First-principles data

Within HSE06, AlTi2O5 (Cmcm) is found to have a calculated E<sub>g</sub> of 1.56 eV. Within the study of doping limits (r2SCAN, against HSE06's band edges), Cs<sub>2</sub>Te (Pnma) is found to have an E<sub>CBM</sub> − E<sub>pin</sub> for n-type doping of -0.58 eV and an E<sub>F</sub> − E<sub>V</sub> at the p-type doping limit of 0.10 eV. CaNb4O11 (P6322) was studied in HSE06, where its calculated smallest direct band-gap energy E<sub>g</sub>,dir equals 4.32 eV. Within r2SCAN, Ba<sub>8</sub>AuTa<sub>7</sub>O<sub>16</sub>N<sub>8</sub> (001) (P4mm) (remark: may be polar) is found to have a specific surface energy of 0.99 J m-2.